Simulation summary

| crystal | case | functional | remark | C_Q (e²qQ/h) of ⁶⁷Zn [MHz] |
|---|---|---|---|---|
| amorphous InGaZnO4 of low density (5.53 g/cm³) | Zn atom (bonded to 4 O at 1.91 to 2.05 Å), defect-free, quenched sample 1 | LAK on r²SCAN geometries | such values missed their lab check; a learned potential made the glass | 17.5 |